Computed values

We ran r2SCAN + spin-orbit coupling on PtCa2O4 [Cmmm, #65] and found that its undoped Seebeck coefficient (a, 900 K) is -60 μV/K, its undoped Seebeck coefficient (b, 900 K) is 756 μV/K and its undoped Seebeck coefficient (c, 900 K) is -182 μV/K.